Calculated properties

We ran PBE0-D3(BJ)/SMD//B3LYP-D4 on the aqueous reaction SiH-NH + H2O (Si–N cleavage, assisted by H3PO4) at a corner of the Si3N4 model cage Si4(NH)6 with H termination of the other corners (microsolvated by 3 extra waters, 1 mol/L etchant, associative route, not the most favorable path found) (remark: this method missed its lab check; ωB97M-V's Si-N barriers are far below those from measured etch rates) and found that its Gibbs energy barrier at 25 °C (largest rise from the reactants or any minimum reached first) is 20.4 kJ/mol.
We ran r²SCAN-D4/SMD//B3LYP-D4 on the aqueous cleavage of the Si-O bond of Si(OH)3-OSi(CH3)3 (a cluster model of a silylated oxide or low-k film) by F⁻ (associative pathway, 3 additional explicit waters, etchant concentration 1 mol/L) (remark: this method missed its lab check) and found that its Gibbs energy barrier at 25 °C (largest rise from the reactants or any minimum reached first) is 63.7 kJ/mol and its log10 of the Eyring rate per bond in s⁻¹ (25 °C, 1 mol/L of etchant) is 1.6.
When the aqueous oxidation of the Si-H bond of SiH-H on an edge of a ten-atom cage cut from silicon and capped with H, as on a (100) face (a cluster model of silicon) by peracetic acid with HF (3 additional explicit water molecules, 1 M preassociated etchant, single-step oxidation) is calculated with PBE0-D3(BJ)/SMD//B3LYP-D4 (remark: this method missed its lab check), the Gibbs energy barrier at 25 °C (largest rise from the reactants or any minimum reached first) is 110.2 kJ/mol and the log10 of the Eyring rate per bond in s⁻¹ (25 °C, 1 mol/L of preassociated etchant) is -6.5.
When the cleavage of the In–As bond by HF in water for the In(OH)2(H2O)-AsH2 cluster model of InAs (no further explicit waters, etchant at 1 mol/L, a second alternative to the lowest path found, a path on which the metal first binds the new group) is calculated with DLPNO-CCSD(T)/CBS//B3LYP-D4 plus ωB97M-V/SMD solvation (remark: this method missed its lab check; the metal has fewer neighbors than in many solids, so may react far more easily than its film; the metal may hold too few waters; ωB97M-V's barriers on metals are below measured ones), the Gibbs energy barrier at 25 °C (largest rise from the reactants or any minimum reached first) is 126.7 kJ/mol.
When the aqueous oxidation of the Si-Si bond of SiF3-SiH2CH3 (a cluster model of carbon-doped silicon) by HO2⁻ (extra explicit H2O: 3, etchant: 1 mol/L, path: alternative to lowest found, mechanism: multistep oxidation) is calculated with LC-ωPBE-D3(BJ)/SMD//B3LYP-D4 (remark: this method missed its lab check; rough, as a constrained structure stands in for a saddle), the Gibbs energy barrier at 25 °C (largest rise from the reactants or any minimum reached first) is 71.8 kJ/mol.
When the aqueous reaction of H3PO4 with B(OH)2-OSi(OH)3 (a model cluster for borosilicate glass) that breaks the B–O bond (microsolvated with 1 extra H2O, 1 mol·L⁻¹ etchant, associative (via adduct)) is calculated with ωB97M-V/C-PCM//B3LYP-D4 (remark: this method missed its lab check), the Gibbs energy barrier at 25 °C (largest rise from the reactants or any minimum reached first) is 53.8 kJ/mol and the log10 of the Eyring rate per bond in s⁻¹ (25 °C, 1 mol/L of etchant) is 3.4.
When Hf–O bond cleavage in Hf(OH)3-OHf(OH)3 (HfO2 cluster model) by HO2⁻ in aqueous solution with the anion's O–O bond left intact (3 additional explicit waters, etchant concentration 1 mol/L, via initial coordination of the entering group to the metal) is calculated with ωB97M-V/C-PCM//B3LYP-D4 (remark: this method missed its lab check; the metal has fewer neighbors than in many solids, so may react far more easily than its film; the metal may hold too few waters; ωB97M-V's barriers on metals are below measured ones; forms with a further bridge, which can be much lower, were left out), the Gibbs energy barrier at 25 °C (largest rise from the reactants or any minimum reached first) is 48.0 kJ/mol and the log10 of the Eyring rate per bond in s⁻¹ (25 °C, 1 mol/L of etchant) is 4.4.
We ran ωB97M-V/SMD//B3LYP-D4 on Al–O bond cleavage in Al(OH)2(H2O)-OAl(OH)2(H2O) (Al2O3 cluster model) by HO2⁻ in aqueous solution with the anion's O–O bond left intact (3 additional explicit waters, etchant concentration 1 mol/L, via initial coordination of the entering group to the metal) (remark: this method missed its lab check; the metal has fewer neighbors than in many solids, so may react far more easily than its film; the metal may hold too few waters; ωB97M-V's barriers on metals are below measured ones; forms with a further bridge, which can be much lower, were left out) and found that its Gibbs energy barrier at 25 °C (largest rise from the reactants or any minimum reached first) is 42.0 kJ/mol and its log10 of the Eyring rate per bond in s⁻¹ (25 °C, 1 mol/L of etchant) is 5.4.
We ran r²SCAN-D4/SMD//B3LYP-D4 on the aqueous cleavage of the Sc-O bond of ScCl2(H2O)-OSc(OH)2(H2O) (a cluster model of Sc2O3) by HF with H3O⁺ (3 further explicit waters, etchant at 1 mol/L, its parts already together, a path on which the metal first binds the new group) (remark: this method missed its lab check; the metal has fewer neighbors than in many solids, so may react far more easily than its film; the metal may hold too few waters; ωB97M-V's barriers on metals are below measured ones; forms with a further bridge, which can be much lower, were left out) and found that its Gibbs energy barrier at 25 °C (largest rise from the reactants or any minimum reached first) is 41.8 kJ/mol and its log10 of the Eyring rate per bond in s⁻¹ (25 °C, 1 mol/L of preassociated etchant) is 5.5.